Computed values

AlZnPS (R3m) was studied in GGA-PBEsol, where its electron effective mass equals 0.20 m_e.
BaSbO3 (P-1) was studied in GGA-PBEsol (remark: doubtful), where its electron effective mass equals 0.28 m_e.
Within GGA-PBEsol, Cd2Pb4Se5Te (P-3m1) (remark: doubtful: the gap is so narrow that the bands may be inverted) is found to have an electron effective mass of 0.14 m_e.
Within r²SCAN, lead zinc sulfide (PbZnS2) (Pmn2_1) is found to have an electron effective mass of 0.49 m_e.
Within rev-vdW-DF2, SnPbScI7 (Cm) (remark: doubtful) is found to have an electron effective mass of 1.18 m_e.
cesium potassium bromide (CsK2Br3) (P-3m1) was studied in mBEEF, where its electron effective mass equals 0.43 m_e.
InBN2 (P-4m2) was studied in WC, where its electron effective mass equals 0.15 m_e.
Within AM05, LaBaNO (R3m) is found to have an electron effective mass of 0.58 m_e.
scandium indium gallium nitride (ScInGaN3) (P3m1) was studied in LDA, where its electron effective mass equals 0.35 m_e.
ZnMgLi2Cs2S4 (C222) was studied in r2SCAN+D4, where its electron effective mass equals 0.31 m_e.
Within GGA-PBEsol, Bi3Sr6I2Br (C2/m) is found to have an electron effective mass of 0.15 m_e.
strontium magnesium selenide (SrMg2Se3) (Immm) was studied in GGA-PBEsol, where its electron effective mass equals 0.15 m_e.